- bimolecular surface reaction of Zn(C₂H₅) and WOF₄ adsorbates to Zn(C₂H₅)F and WOF₃ adsorbates on the (110) face of tungsten: RPBE//rev-vdW-DF2 (remark: this method puts whole depositions too far uphill; an adsorbate has partly split) surface reaction energy ΔE, each adsorbate in its own cell -0.69 eV
- a-Si₃N₄ surface model with NH₂ and NH terminations (areal densities of 4.3 and 4.3 nm⁻², respectively), band of the symmetric N-C stretch of CH3 bonded to N (the lower in wavenumber of 2 such; one mode per cell) at the reacting site after the step N-H* + Hf(NMe2)4 → N-Hf(NMe2)3* + HNMe2, cell covering 1.2 square nanometres: DFT-PBEsol (remark: one small patch, and a learned potential made the glass; the product may have lower forms) average length of the bonds undergoing the stretching vibration 1.474 Å
- amorphous InZnO_x (In/Zn = 2/1), Zn atom (bonded to 4 O; 2.60 Å from the defect) at two interstitial H from a split H2 (charge 0; as one H on metal and a hydroxyl; the metals nearest to either H are Zn at 1.6 Å, Zn at 1.7 Å, In at 2.6 Å, Zn at 2.6 Å and In at 2.6 Å): HSE06 on r2SCAN geometries (remark: such values missed their lab check; a learned potential made the glass) QCC C_Q for Zn-67 29.3 MHz
- low-density non-crystalline InGaZnO₄ (mass density 4.75 g/cm³), In atom (neighbours O at 1.99, 2.15, 2.16 and 2.26 Å; H at 1.84 Å; nearest metal Ga at 3.01 Å; 1.84 Å from the defect) at an O vacancy holding one H (charge 0; as H on metal; the missing O was bonded to 2 In and 1 Zn; nearest metals In at 2.1 Å, Zn at 2.5 Å, In at 2.5 Å, Zn at 2.6 Å and Zn at 3.7 Å): LAK on r2SCAN geometries (remark: not checked against measurements; a learned potential made the glass; the isotropic part lacks core polarization; this form is never the stable one in HSE06) ¹¹⁵In isotropic hyperfine coupling constant 112 MHz, ¹¹⁵In HFCC (smallest-magnitude principal component) 105 MHz, principal hyperfine parameter A_ii of ¹¹⁵In (second largest in magnitude) 107 MHz, strongest principal hyperfine coupling to the indium-115 nucleus 124 MHz
- wurtzite GaN [P6₃mc, No. 186], B_Ga-V_N pair, overall spin moment 0 μB when the defect charge is +3, 1 μB when it is +2: r2SCAN + one-dimensional multiphonon theory with HSE06 coupling (remark: one charge is never the lowest (negative U); from an extrapolated curve; other routes probably dominate; such values missed their lab check badly, and real capture can be far faster) electron capture cross section by direct multiphonon emission at 300 K for the defect in charge state +3 2.6e-16 cm²
- reaction Ru(tmm)(CO)3* → Ru(CO)3* + tmm* on Ru(10-15) precovered with 8.9 NH per nm², 1.69 nm² cell, tmm: trimethylenemethane: rev-vdW-DF2 (remark: this method missed its lab check on clean surfaces' barriers; no saddle, as the path falls straight to the products) ΔE_max of the proposed path vs. adsorbed reactant 0.03 eV, E_max of the proposed path vs. gas-phase reactant -1.93 eV
- amorphous In-Ga-Zn-O (In:Ga:Zn = 2:1:3), Zn atom (with a share of the trapped electrons; neighbours O at 1.91, 2.01 and 2.07 Å; nearest metal In at 2.54 Å; 3.07 Å from the defect) at interstitial H (charge -1; as a hydroxyl; nearest metals Zn at 2.3 Å, Zn at 2.4 Å, Zn at 2.5 Å, Zn at 2.6 Å and In at 2.8 Å): LAK on r2SCAN geometries (remark: such values missed their lab check; a learned potential made the glass; metals trap two of the electrons, and in HSE06 such forms are almost never as stable as charge +1; includes a lasting rearrangement of the glass) QCC C_Q for Zn-67 -22.1 MHz, quadrupolar asymmetry 0.19
- Zn₂SnO₄ [P4₁22, No. 91], Mn_Zn center, Wyckoff 4a site, 6-fold coordinated by O, mean neighbour distance 2.13 Å: DFT (r2SCAN) (remark: this charge state isn't settled) shortest Mn–O bond length, q = +2 1.90 Å, magnitude of the Mn displacement from its lattice site for defect charge +2 0.11 Å, shortest Mn–O bond length, q = +1 1.97 Å, magnitude of the Mn displacement from its lattice site for defect charge +1 0.10 Å